DFT results

Q: What does r2SCAN meta-GGA give for monoclinic SiC (space group Cm)?
A: The density of states within about 0.2 eV of the Fermi level is 0.141 states/eV per atom.

Q: What does rev-vdW-DF2 give for hexagonal ZrSSe (space group P63mc) (using the MoSSe cell parameters)?
A: The density of states within about 0.2 eV of the Fermi level is 0.727 states/eV per atom.

Task: estimate the r2SCAN+rVV10 result for tetragonal W4BSe (space group I-4m2) (using the W4BS cell parameters).
Answer: density of states within about 0.2 eV of the Fermi level 0.731 states/eV per atom

Task: estimate the DFT-LDA result for Ir2B3 (space group C2/m).
Answer: density of states within about 0.2 eV of the Fermi level 0.309 states/eV per atom

Q: What does GGA-PBEsol give for CoNi2Al3 (space group P4/mmm) (+6.75% shear strain between [100] and [001])?
A: The density of states within about 0.2 eV of the Fermi level is 0.486 states/eV per atom, the energy relative to the unstrained cell is 22.68 meV/atom and the shear stress is 9.203 GPa.

Task: estimate the optB86b-vdW result for monoclinic NiTiHf2Si4 (space group Pm) (strained +5.4% in shear between [100] and [010]).
Answer: density of states within about 0.2 eV of the Fermi level 0.565 states/eV per atom

Q: What does r2SCAN meta-GGA give for orthorhombic WTiSi4 (space group F222) (+1.6% biaxial strain parallel to (001))?
A: The density of states within about 0.2 eV of the Fermi level is 0.288 states/eV per atom.

Q: What does GGA-PBEsol give for tetragonal AgMo (space group P4/mmm)?
A: The density of states within about 0.2 eV of the Fermi level is 0.685 states/eV per atom, the mean Fermi velocity is 5.895 10⁵ m/s, the elastic constant C11 is 413.7 GPa, the elastic constant C12 is 97.11 GPa, the elastic constant C13 is 135.9 GPa and the elastic constant C33 is 261.1 GPa.